{"formula": "F/SiO2(0001) (α-quartz, F coverage 9.7 nm⁻²)", "case": "etch step (*O)2SiF2 + HF(g) → (*O)SiF3 + *OH (HF breaking the Si-O back bond), 1.44 nm² supercell", "xc": "r2SCAN+rVV10", "zero-point correction to the activation barrier (from the adsorbed state) [eV]": -0.06, "zero-point correction to the transition-state energy (relative to the separated reactants) [eV]": 0.01, "zero-point correction to the adsorption energy before reaction [eV]": 0.06, "zero-point correction to the reaction energy (from the separated reactants to the product) [eV]": 0.09}